Simulation summary

- Si(111), with one H on each top Si atom, Cl atom (in ClMoO2; bonded to Mo) of the adsorbed product of the step Si-H* + MoO2Cl2 → Si-MoO2Cl* + HCl, coverage 0.87 per nm²: r2SCAN ΔSCF on r2SCAN+rVV10 geometries (remark: not checked against measurements; the product may have lower forms) ΔBE_initial(Cl 2p3/2) vs. Cl bonded to Mo in MoO<sub>2</sub>Cl<sub>2</sub>(g) -0.60 eV